Calculated properties

- bare β-Si3N4(10-10), C atom (bonded to O, and to 2 N of the surface) of intact adsorbed CO, coverage 0.76 per nm²: HSE06 ΔSCF on r2SCAN+rVV10 geometries (remark: its lab check passed, but had no case like this; a bond of the surface opens; less sure, as electrons probably drifted into a level that the hole pulls down) core-level C 1s binding energy (from the vacuum level of the adsorbate-free surface, calibrated to one measured line) 294.18 eV